Formula, Space group, Case, Theory, Result
HfCs₂Te₃, P2₁/c, -, r²SCAN+rVV10, volume 40.6 Å³/atom
Sr3MoO6, P21/c, -, HSE06, computed Eg 3.75 eV
Au2TiWO6, C2, -, r²SCAN+U, magnetization M 0.00 μB/atom
GaZr₃N, Cmcm, (130) surface plane, r²SCAN, "molecular H₂O adsorption energy (DFT, r2SCAN) -1.00 eV"
CO₄SF₂, Cmm2, -, r²SCAN+rVV10, enthalpy of formation -1.55 eV per atom
Fe₂SrAs₂, I4/mmm, -, r²SCAN, shear modulus 33 GPa; Young's modulus E 83 GPa
Be₂GeSiN₄, I4̄, neutral missing silicon atom (VSi), r²SCAN, ΔM_tot per vacancy 0.00 μB
SrPd2Pt3, P6/mmm, -, r²SCAN, enthalpy of formation -0.57 eV per atom